| compound | symmetry | system | method | remark | result |
|---|---|---|---|---|---|
| zinc in place of an ruthenium atom in amorphous Ru50Ti50 | - | mean over sites | r²SCAN | not checked against measurements; a learned potential made the glass | substitutional formation energy referenced to bulk Zn and bulk Ru 0.19 eV |
| a free-standing (001) film of 6 cation layers cut from monoclinic (P21/c) Hf0.5Zr0.5O2 | - | Hf and Zr in alternate planes, 2×1 cell, bare, doped with 1 Ti for Hf per 53 Å² cell, dopants in the middle layers | r²SCAN+rVV10 | not checked against measurements; its sign can depend on which middle layer the dopants took | doping-induced change in the vacuum-level step (face with the higher undoped vacuum level minus face with the lower) 0.07 eV |
| clean Ag(111) surface after uptake of 4.6 O atoms/nm² | - | removal of one surface atom as AgO(g), 0.86 nm² cell | RPBE//r²SCAN+rVV10 | not checked against measurements; a rebuilt layer, which a real surface needn't reach; an upper bound | removal energy at the easiest site found, with any ligands taken from the surface 2.95 eV |
| Si(100)-(2×1) with 0.5 ML NH2 and 0.5 ML H (one of each on every dimer, NH2 all on one side of the row) | - | band of the N-H stretch of weakly hydrogen-bonded NH bonded to Mo and Si (one mode per cell) at the reacting site after the step N-H* + MoO2Cl2 → N-MoO2Cl* + HCl, 1.2 nm² cell | r²SCAN+rVV10 | not checked against measurements; the product may have lower forms | per-cell infrared absorption intensity for light polarized normal to the surface 5.8 km/mol |
| anatase TiO2 | I41/amd | Co on Ti's site, charge 0, spin 1/2, about C2v symmetry, nucleus: Ti with 6 O at 1.92 to 2.00 Å, 3.03 Å from the atom with the most spin, mean of 2 alike | HSE | a lower, rearranged state exists | net unpaired spin inside the atomic Voronoi polyhedron 0.001 electrons; local s-channel spin population (PAW-sphere projection) 0.001 electrons; p-projected spin magnetization within the atom's PAW sphere 0.001 electrons; atomic d spin population ρ_d (PAW sphere) 0.001 electrons |
| amorphous In-Ga mixed oxide with a molar In-to-Ga ratio of 2:1 | - | Ga atom (bonded to 5 O at 1.84 to 2.16 Å), defect-free, quenched sample 3 | r²SCAN | such values missed their lab check; a learned potential made the glass | ⁷¹Ga quadrupolar coupling constant C_Q -26.4 MHz; asymmetry parameter of the nuclear quadrupole interaction 0.26 |
| amorphous In-Ga mixed oxide with a molar In-to-Ga ratio of 3:1 | - | O atom (bonded to 2 In and 1 Ga; 2.51 Å from the defect) at interstitial H (charge -1; as H on metal; nearest metals In at 2.0 Å, In at 2.1 Å, In at 2.1 Å, In at 2.4 Å and In at 4.0 Å) | r²SCAN | such values missed their lab check; a learned potential made the glass; usually not the lowest form at this charge | oxygen-17 quadrupolar coupling C_Q 5.96 MHz; asymmetry parameter of the nuclear quadrupole interaction 0.55 |
| amorphous In-Ga oxide (In:Ga = 1:1) | - | O atom (bonded to 1 In and 2 Ga; 2.79 Å from the defect) at interstitial H (charge +1; as a hydroxyl; nearest metals Ga at 2.4 Å, Ga at 2.4 Å, In at 2.8 Å, In at 2.9 Å and Ga at 3.0 Å) | r²SCAN | such values missed their lab check; a learned potential made the glass; includes a lasting rearrangement of the glass | oxygen-17 quadrupolar coupling C_Q -4.35 MHz; asymmetry parameter of the nuclear quadrupole interaction 0.45 |
| amorphous In-Zn mixed oxide with a molar In-to-Zn ratio of 1:5 | - | metal with a share of the trapped electrons at an O vacancy holding one H (charge -1; with two electrons trapped on metals) | LAK ΔSCF on r²SCAN geometries | not checked against measurements; a learned potential made the glass; without the cell's charged background, about 0.2 eV higher per unit of positive charge; most sites may ionize in a larger cell; some sites include a lasting rearrangement of the glass; most sites are probably less stable than at charge +1 | In 3d BE shift vs. the defect-free film's In mean (average of 10 In sites) -0.55 eV; ΔE_B(In 3d) relative to the In average in the defect-free film (minimum of 10 In sites) -0.78 eV; In 3d chemical shift with respect to the average In 3d binding energy in the defect-free film, highest of 10 sites where that atom is indium -0.32 eV; Zn 2p BE shift vs. the defect-free film's Zn mean (average of 22 Zn sites) 0.10 eV; ΔE_B(Zn 2p) relative to the Zn average in the defect-free film (minimum of 22 Zn sites) -0.48 eV; Zn 2p chemical shift with respect to the average Zn 2p binding energy in the defect-free film, highest of 22 sites where that atom is zinc 0.71 eV |
| zinc-blende indium(III) phosphide | - | P_In defect, charge +1, spin 1/2, about C3v symmetry, nucleus: In with 4 P at 2.56 Å, 6.46 Å from the atom with the most spin, mean of 3 alike | PBEsol on HSE06 geometries | its structure isn't quite that of the measured centre; the isotropic part lacks core polarization | Fermi contact hyperfine parameter a of ¹¹⁵In 53.7 MHz; axial component of the ¹¹⁵In hyperfine tensor, (A∥ − a_iso)/2 2.32 MHz |
| a Si vacancy near the interface of Si4O5N2 on Si(001) | - | 3.4 Å into the Si from interface 1 | HSE | one site in one model; shallow levels aren't counted; a nearby site is lower; a lower state of another sort isn't counted; a broken-symmetry spin state | thermodynamically stable charge state with the Fermi level at the Si valence band maximum 1 e; stable charge state with the Fermi level at the conduction band minimum of Si -1 e |
| clean (110)-oriented GaSb surface | - | reaction As(CH3)3(g) → As(CH3)2* + CH3* (dissociative adsorption; As(CH3)2 goes to the Sb atom and CH3 to the Ga atom) at two bonded surface atoms (bare Ga and bare Sb), 1.58 nm² cell | HSE06-D3(BJ)//r²SCAN+rVV10 | not checked against measurements; one fragment hasn't reached its own site; other bonds change too | energy of reaction, from isolated reactants to product 1.19 eV |
| amorphous oxide with a metal composition of In:Ga:Zn = 1:3:6 | - | Zn atom (bonded to 5 O; to 4 O without the defect; 3.44 Å from the defect) at an O vacancy (charge +2; the missing O was bonded to 1 In and 3 Zn; nearest metals Zn at 2.0 Å, Zn at 2.0 Å, In at 2.4 Å, Zn at 2.5 Å and Zn at 2.9 Å) | r²SCAN | not checked against measurements; a learned potential made the glass; without the cell's charged background, about 0.2 eV higher per unit of positive charge; with the core hole its sign may differ | Zn 1s XPS binding energy shift (initial-state approximation) referenced to the mean of all Zn sites in the defect-free film -0.03 eV; Zn 1s binding energy shift in the initial-state approximation, relative to the same atom without the defect -0.12 eV |
| the gas-phase abstraction Rh(Me-amd)(CO)2 + O → Rh(CH3NC(CH3)NCH2)(CO)2 + OH | - | Me-amd: N,N'-dimethylacetamidinate | transition-state theory with Eckart tunneling on ωB97M-V//ωB97X-D3(BJ) | not checked against measurements; in ωB97M-V at 300 °C it's limited by collisions, so only an upper bound; overstated, as the saddle lies below the reactants; the pair may be trapped as a complex | log10 of the bimolecular rate constant in cm³/(molecule·s) at 100 °C (high-pressure limit) -9.2; log10 of the bimolecular rate constant in cm³/(molecule·s) at 200 °C (high-pressure limit) -9.2; log10 of the bimolecular rate constant in cm³/(molecule·s) at 300 °C (high-pressure limit) -9.4; log10 of the bimolecular rate constant in cm³/(molecule·s) at 400 °C (high-pressure limit) -9.7 |
| thermal ALD of ZrAl3 on Al-terminated D023-ZrAl3(110) from ZrCl4, then AlH3(N(CH3)3) | - | doses: 10 Pa for 2 s then 100 Pa for 10 s, with 5 s purges | a mean-field microkinetic model on RPBE//rev-vdW-DF2 (worse than guessing on published processes) | this model missed its lab check; some by-products' volatility is assumed; the cycles deposit an excess of the co-reactant's metal, off the film's composition; the amount may depend on the film's assumed reach; the co-reactant alone keeps depositing its own metal | net GPC (Al, 300 °C) 1.2e+06 atoms/nm²; net GPC (Zr, 300 °C) 5.1 atoms/nm²; net GPC (Al, 400 °C) 5.9e+06 atoms/nm²; net GPC (Zr, 400 °C) 5.5 atoms/nm² |
| a-InGaZnO4 at a low density of 5.53 g/cm³ | - | O atom (bonded to 4 In; 3.40 Å from the defect) at interstitial H (charge +1; as a hydroxyl; nearest metals In at 2.5 Å, In at 2.6 Å, Ga at 2.9 Å, In at 3.2 Å and In at 3.5 Å) | LAK on r²SCAN geometries | such values missed their lab check; a learned potential made the glass | oxygen-17 quadrupolar coupling C_Q 3.24 MHz |